At the GGA-PBEsol level, the Ru solute atom at the (111) surface of copper (Cu) (space group Fm-3m) (unreconstructed, with the A step (close-packed, with a square microfacet), on the vicinal (557) surface with terraces 12.4 Å wide, one Ru per 7.6 Å of step, with Ru as an adatom on the terrace, in an hcp hollow) (remark: not checked against measurements; on a coarse k-mesh) shows an energy relative to the most stable adatom site on the terrace of 0.04 eV.

According to GGA-PBEsol, the Al solute atom at the (0001) surface of ruthenium (Ru) (space group P63/mmc) (unreconstructed, with the B step (close-packed, with a triangular microfacet), on the vicinal (01-19) surface with terraces 10.5 Å wide on average, between A and B steps in turn, one Al per 8.1 Å of step, with Al as an adatom on the terrace, in an fcc hollow) (remark: not checked against measurements; on a coarse k-mesh) has an energy relative to the most stable adatom site on the terrace of 0.15 eV.